Calculated properties

r2SCAN gives SnGeSi<sub>4</sub>N<sub>8</sub> [Pm] a shortest Sn nearest-neighbour distance of 1.941 Å and a first-shell Sn bond distance (max.) of 2.018 Å.